Calculated properties

transition-state theory on r2SCAN+rVV10 predicts that the reaction O-Ni(dmamp)* + H2O → O-Ni(OH)* + Hdmamp (co-reactant's ligand exchange; following O-H* + Ni(dmamp)2 → O-Ni(dmamp)* + Hdmamp; the grafted Ni is bonded to one O and one OH of the surface; dmamp = 1-dimethylamino-2-methyl-2-propoxo) on silanol-terminated SiO2(101) in the α-cristobalite structure, αOH = 4.9 OH/nm² (single silanols only) (1.63 nm² slab cell) (remark: this method missed its lab check on barriers; a lower path may exist; a spin crossing wasn't calculated; the products lie above the transition state; the reference surface isn't in its lowest form; the reference surface relaxed to a lower form) has a log10[k(100 °C)/s⁻¹], starting from the adsorbed state of 8.5, a log10[k(200 °C)/s⁻¹], starting from the adsorbed state of 9.4, a log10[k(300 °C)/s⁻¹], starting from the adsorbed state of 10.0 and a log10[k(400 °C)/s⁻¹], starting from the adsorbed state of 10.4.
transition-state theory on HSE06-D3(BJ)//r2SCAN+rVV10 gives the etch step (*Ge)(*GeH)GeCl2 → the surface without it + GeCl2(g) (GeCl2 leaving; once the site has reacted with 1 HCl) on (110) surface of germanium with every outermost atom terminated by a single hydrogen atom (periodic slab with a lateral area of 1.36 nm²) (remark: r2SCAN+rVV10 missed its lab check on barriers) a common logarithm of the barrier-crossing rate coefficient in s⁻¹ at 25 °C of -6.2, a common logarithm of the barrier-crossing rate coefficient in s⁻¹ at 250 °C of 2.6 and a common logarithm of the barrier-crossing rate coefficient in s⁻¹ at 600 °C of 7.2.